DFT results

Calculations on ZnCu2Sr2O2S2 in I4/mmm with vdW-DF-cx yield a V/N of 16 Å3/atom. Calculations on Ba3SeTe2 in P-3m1 with PET-MAD-S 1.6 (machine-learned potential) yield a V/N of 41 Å3/atom. With r2SCAN, we obtain for AuPd2 in C2/c a V/N of 16 Å3/atom. Calculations on Ag3Ni3CoRu in P1 with PBEsol yield a V/N of 13 Å3/atom.